DD-r²SCANH run on ordered Sc0.4Al0.6N (#44) finished: calculated minimum vertical band gap = 4.496 eV
hybrid DFT (HSE06) run on FrRbTiCl6 (#216), at the lattice parameters of FrCsTiCl6 finished: calculated minimum vertical band gap = 3.698 eV
DFT (LDA) run on YScF6 (#225) finished: calculated minimum vertical band gap = 6.969 eV
DD-RSH-CAM run on InGa2AlP4 (#111) finished: calculated minimum vertical band gap = 2.329 eV